When Heusler ZrPd2Al (space group Fm-3m) (+3% biaxial strain in the (001) plane) is calculated with EAM (force field), the strain energy is 0.195 meV/atom and the direction-averaged in-plane stress σip (positive for tension) is 0.299 GPa.